DFT results

formula & space group & system & method & remark & result \\
\hline
the aqueous cleavage of the Si-N bond of Si(NH2)3-NHCH3 (a cluster model of SiCN) by acid hydrolysis with H3O⁺ & - & 3 further explicit waters, etchant at 1 mol/L, an alternative to the lowest path found, associative path & r2SCAN-D4/SMD//B3LYP-D4 & this method missed its lab check; ωB97M-V's Si-N barriers are far below those from measured etch rates & Gibbs energy barrier at 25 °C (largest rise from the reactants or any minimum reached first) 25.1 kJ/mol \\
zinc-blende GaAs & F-43m & interstitial Na, charge +1, no free-carrier scattering, 1e20 defects/cm³ & HSE06 (partly with r2SCAN force constants) + T-matrix and Boltzmann transport & the same calculation in r2SCAN missed its lab check on dopants that give free carriers; the defect's scattering is probably a little low & lattice thermal conductivity at 300 K (free paths limited by boundaries to 20 nm) 5.79 W/(m K); lattice thermal conductivity at 300 K (free paths limited by boundaries to 100 nm) 12.3 W/(m K); lattice thermal conductivity at 300 K (free paths limited by boundaries to 1000 nm) 23.6 W/(m K) \\
bare Cu(111) & - & reaction Ru(tmm)(CO)3 → Ru(tmm)(CO)2* + CO* (Ru(tmm)(CO)3 = tricarbonyl(trimethylenemethane)ruthenium) at a full inhibitor layer of 1,3-dimethylimidazol-2-ylidene (bound by IMe → C5H7N2* + ½ H2; 3.4 per nm²), 1.48 nm² cell, gas at 10 Pa & transition-state theory on r2SCAN+rVV10 & not checked against measurements; an unconfirmed saddle; with estimated vibrations & log10 of the net rate per site in s⁻¹, ignoring competing reactions (150 °C) -15.7; log10 of the net rate per site in s⁻¹, ignoring competing reactions (250 °C) -12.9; log10 of the net rate per site in s⁻¹, ignoring competing reactions (350 °C) -11.2 \\
metallic silver & Fm$\bar{3}$m & free-standing (110) slab, 3.05 nm thick,, 21-layer slab & PBEsol on rescaled r2SCAN geometries & this method missed its lab check on elements' work functions & work function 4.27 eV \\
acac(ads) + CH$_3$CH$_2$OH(ads) → Hacac(ads) + CH$_3$CH$_2$O(ads) on Ir(111) & - & Hacac: acetylacetone (enol), acac: acetylacetonate & rev-vdW-DF2 & the saddle is only one stage's, and another may be higher; DFT didn't follow the whole path & O-H distance in the transition state (breaking bond) 1.17 Å; O-H distance in the transition state (forming bond) 1.23 Å; magnitude of the transition state's imaginary frequency (rigid slab) 409 cm-1; net Bader charge on the adsorbate in the transition state -0.63 e; zero-point correction to the forward barrier -0.09 eV \\
bare wurtzite ZnO(10-10) & - & reaction ZnCl2(NH3)2* + 2 H* (on O) → Zn vacancy holding 2 H + ZnCl2(NH3)2(g) at a top Zn atom (originally bonded to 3 O), 1.34 nm² cell & rev-vdW-DF2//r2SCAN+rVV10 & not checked against measurements; a state may be metastable & desorption energy of the etch product 3.31 eV \\
the aqueous cleavage of the Si-N bond of Si(NH2)3-N(SiH3)2 (a cluster model of silicon nitride) by HF with HCl & - & 3 further explicit waters, etchant at 1 mol/L, its parts already together, associative path & ωB97M-V/SMD//B3LYP-D4 & this method missed its lab check & electronic energy of the product complex relative to the separated reactants -280.6 kJ/mol \\
CH$_2$OH* dissociation to HCHO* + H* on Ni-terminated δ-Ni$_2$Si(100) (cell axes ordered b < a < c) & - & - & r2SCAN+rVV10//rev-vdW-DF2 & the same calculation in rev-vdW-DF2 missed its lab check & activation barrier from the adsorbed reactant 0.84 eV \\
CH$_3$C(CH$_2$)CH$_2$* dissociation to CH$_3$C(CH)CH$_2$* + H* over ε-TaN(10$\bar{1}$1) with N termination & - & - & RPBE//rev-vdW-DF2 & - & activation barrier from the adsorbed reactant 0.71 eV \\
gas-phase dissociative ionization e⁻ + GeH3(OSiMe3) → GeH3⁺ + OSiMe3 + 2 e⁻ & - & - & ωB97M-V//ωB97X-D3(BJ) & not checked against measurements & thermochemical threshold energy at 0 K 12.28 eV \\
one Pd atom on free-standing pristine monolayer 1H-MoS2 & - & where it lands, in a periodic sheet of 81 atoms & r2SCAN+rVV10 & - & highest filled level relative to the vacuum (on the atom's side) -5.80 eV; lowest empty level relative to the vacuum (on the atom's side) -4.22 eV \\
ZnMe2 adsorbed on Si(100)-(2×1), with one OH and one H on each dimer, and every OH on the same side of the row & - & molecular adsorption, coverage 0.85 nm⁻² & rev-vdW-DF2//r2SCAN+rVV10 & not checked against measurements & adsorption energy (negative if bound) -0.43 eV \\
TiI4 adsorbed on the Cl-precovered Si-terminated C54-TiSi2(111) surface (10.3 Cl/nm²) & - & surface cell area 1.36 nm² & rev-vdW-DF2 & this method missed its lab check on clean surfaces; the surface itself rearranges; the layer rearranges into a lower form than its reference; it may split as it lands; the layer has a lower arrangement that the search missed; may include a further rebuilding of the surface & adsorption energy (negative if bound) -0.58 eV \\
amorphous gallium zinc oxide with an atomic Ga:Zn ratio of 1:2 & - & Zn atom (bonded to 4 O at 1.91 to 2.04 Å), pristine structure from quench run 1 & HSE06 on r2SCAN geometries & such values missed their lab check; a learned potential made the glass & quadrupole coupling C_Q of ⁶⁷Zn 18.1 MHz \\
CO adsorbed on O-precovered Rh(111) with 7.9 O atoms per nm² & - & 1.01 nm² surface supercell & rev-vdW-DF2 & the layer rearranges into a higher form than its reference, and a lower one may exist; the search may have missed a lower arrangement of the layer & net Bader charge on the adsorbate -0.03 e; work function change on adsorption -0.01 eV; highest harmonic wavenumber of the adsorbate 2030 cm-1 \\
zinc-blende GaSb & F-43m & Si on Sb's site, charge -1, no free-carrier scattering & PBEsol (partly with r2SCAN force constants) + T-matrix and Boltzmann transport & the same calculation in r2SCAN missed its lab check on dopants that give free carriers; the defect's scattering is probably a little low; the host's gap nearly or wholly closes in this functional & lattice thermal conductivity at 300 K (1e17 defects/cm³) 29.9 W/(m K); lattice thermal conductivity at 300 K (1e18 defects/cm³) 29.8 W/(m K); lattice thermal conductivity at 300 K (1e19 defects/cm³) 28.7 W/(m K); lattice thermal conductivity at 300 K (1e20 defects/cm³) 22.1 W/(m K); lattice thermal conductivity at 300 K (1e21 defects/cm³) 10.2 W/(m K) \\
NH$_2$/NH-terminated amorphous Si$_3$N$_4$ (4.3 NH$_2$/nm², 4.3 NH/nm²) & - & reaction [C2H3O2]* + HfCp(OMe)3 → OMe* + [C2H3O2]Hf(C5H5)(OMe)2 (HfCp(OMe)3 = (cyclopentadienyl)trimethoxohafnium) at a full inhibitor layer of acetic acid (bound by AcOH + NH2* → C2H3O2* + NH3; 4.3 per nm²), less one molecule per cell,, 1.16 nm² surface unit cell & r2SCAN+rVV10 & not checked against measurements; its edge-sharing tetrahedra may be unusually reactive; one patch of a glass that a learned potential made; the slab has a lower form & transition-state energy (relative to the separated reactants) 0.58 eV; activation barrier (from the adsorbed state) 1.59 eV; reaction energy (from the separated reactants to the adsorbed products) -1.15 eV; reaction energy (from the separated reactants to the separated products) -0.35 eV \\
gas-phase dissociation Ge(OH)(OtBu) → Ge(OtBu) + OH & - & - & ωB97M-V//ωB97X-D3(BJ) & not checked against measurements & bond dissociation energy at 0 K 4.50 eV \\
fluorinated silica glass (SiOF) at 7 at.% F (simulated as Si$_{36}$F$_8$O$_{68}$) & - & one HCl molecule, single-cell bottleneck in a ring containing 7 silicon and 7 oxygen atoms, center-to-nearest-atom distance 2.02 Å in the pristine glass, closest approach 1.80 Å between H and O & rev-vdW-DF2 on r2SCAN+rVV10 geometries & not checked against measurements; the glass is a bond-switching model & barrier to permeation (highest point of the easiest path through the glass, relative to the free gas) 0.85 eV; barrier to diffusion (highest point of the easiest path through the glass, relative to the lowest site) 1.29 eV \\
H⁻ production by DEA to gas-phase SnH$_3$(NH$_2$) with SnH$_2$(NH$_2$) as the neutral fragment & - & - & B2GP-PLYP-D3(BJ)//ωB97X-D3(BJ) & not checked against measurements & thermochemical threshold energy at 0 K 2.49 eV \\
YF3(010) & - & reaction YH2* + F* + SiH4(g) → YH3* + SiH3F(g) at a top Y atom (originally bonded to 8 F), 1.66 nm² cell & ωB97M-V//r2SCAN+rVV10 & not checked against measurements & reaction energy of the ligand's uptake 1.26 eV \\
ferroelectric Pca2_1 ZrO$_2$(001) film sandwiched between N-terminated MoN(0001) electrodes under short-circuit conditions & - & 8 cation layers, mismatch taken up by straining the NiAs-type MoN, abrupt interfaces, no domain walls, P = 0 taken at cubic fluorite & LDA on r2SCAN+rVV10 geometries & the same calculation in r2SCAN+rVV10 missed its lab check; the electrode is strained by up to 7.6%; an electrode reconstructed; includes any change in the interface's bonding & change in the electron barrier on polarization switching (pointing away from the electrode minus toward it) -1.35 eV \\
ruthenium monoaluminide & Pm$\bar{3}$m & P at the Al position & r2SCAN & - & relaxation volume (216-site supercell) -3.2 Å³; distance from the defect atom to the nearest Ru atom 2.48 Å; Bader charge of the P defect atom -0.27 e \\
gaseous Ta(N(CH3)2)F4 & - & - & ωB97X-D3(BJ) & - & dipole moment 4.15 D \\
TMS-capped α-cristobalite SiO$_2$(101) (2.4 OTMS/nm², 2.4 OH/nm²) & - & etch step (*O)Si(CH3)3 + COF2(g) → (*O)SiF(CH3)2 + CH3(COF)(g) (COF2 replacing CH3), surface unit cell of 1.63 nm² & transition-state theory on r2SCAN+rVV10 & this method missed its lab check on barriers; the saddle may be that of another motion & log10 of the rate of crossing the barrier in s⁻¹ (from the gas at 1 Torr, per free site, 25 °C) -21.6; log10 of the rate of crossing the barrier in s⁻¹ (from the gas at 1 Torr, per free site, 250 °C) -12.3; log10 of the rate of crossing the barrier in s⁻¹ (from the gas at 1 Torr, per free site, 600 °C) -7.1; log10 of the rate constant of crossing the barrier in s⁻¹ (from the adsorbed state, 25 °C) -16.2; log10 of the rate constant of crossing the barrier in s⁻¹ (from the adsorbed state, 250 °C) -4.7; log10 of the rate constant of crossing the barrier in s⁻¹ (from the adsorbed state, 600 °C) 1.4 \\
N dangling bond (backed by two Si) near the interface of Si$_4$O$_5$N$_2$ on Si(001) & - & 3.7 Å into the amorphous Si4O5N2 from interface 2, total charge 0, reaction: N• + H2 → N-H + H & r2SCAN + harmonic transition-state theory & one path at one site in one model; only H's modes are counted; no tunnelling; not checked against measurements & kinetic isotope effect on the reverse rate, hydrogen over deuterium (at 125 °C) 2.1; kinetic isotope effect on the reverse rate, hydrogen over deuterium (at 400 °C) 1.8 \\
hydrogen-passivated Si$_{0.5}$Ge$_{0.5}$(100)-(2×1) surface with a single H on every dimer atom & - & reaction Si-H* + BCl3 → Si-Cl* + BHCl2, 1.22 nm² surface unit cell & ωB97M-V//r2SCAN+rVV10 & not checked against measurements; one random arrangement of the alloy & reaction energy (from the separated reactants to the adsorbed products) -0.50 eV; reaction energy (from the separated reactants to the separated products) -0.27 eV; desorption energy of the gaseous product 0.22 eV \\
a single Co adatom on bare TiC(100) & - & - & RPBE & the same calculation in r2SCAN+rVV10 missed its lab check on metal adatoms & adsorption energy from the free atom (negative if bound) -2.578 eV \\
gas-phase dissociative ionization e⁻ + GaMe2(nPr) → GaMe2⁺ + nPr + 2 e⁻ & - & - & ωB97M-V//ωB97X-D3(BJ) & not checked against measurements & thermochemical threshold energy at 0 K 8.94 eV \\
Si dangling bond (backed by one Ge, one O and one Si) with As in place of the Si near the interface of HfO2/SiO2 on Si0.75Ge0.25(001) strained to Si & - & depth 0.6 Å in Si$_{0.75}$Ge$_{0.25}$ from interface 1, upper Si$_{0.75}$Ge$_{0.25}$(001)/SiO$_2$ interface & r2SCAN & one site in one model; one charge is only metastable; the same calculation in HSE06 missed its lab check & transition level above valence band of Si0.75Ge0.25 (0/-1) 0.87 eV; transition level above valence band of Si0.75Ge0.25 (0/-2) 0.79 eV; transition level above valence band of Si0.75Ge0.25 (-1/-2) 0.71 eV \\
Ca/Ta co-substituted wurtzite AlN with cation-site fractions of 8.33% Ca and 4.17% Ta & - & stress-free, single Al$_{42}$Ca$_4$Ta$_2$N$_{48}$ special quasirandom structure, collective polarization reversal through the hexagonal-BN-like intermediate & PBEsol & the same calculation in r2SCAN+rVV10 missed its lab check; real films switch at far lower fields & intrinsic coercive field from the path's steepest slope (forward) 20.7 MV/cm; intrinsic coercive field from the path's steepest slope (backward) 21.0 MV/cm \\
amorphous InGaZnO$_4$ quenched at 3 K/ps & - & H atom (of a hydroxyl; nearest O at 0.962 and 2.29 Å; its O has Zn at 1.99 Å (which has 4 O), In at 2.32 Å (6 O)) at interstitial H (charge -1; as a hydroxyl; nearest metals Zn at 2.5 Å, Ga at 2.7 Å, Ga at 2.8 Å, Zn at 2.8 Å and In at 2.9 Å) & LAK on r2SCAN geometries & such values missed their lab check, which had only other elements; a learned potential made the glass; metals trap two of the electrons, and in HSE06 such forms are almost never as stable as charge +1 & quadrupole coupling C_Q of ²H 0.312 MHz; field-gradient asymmetry η 0.01 \\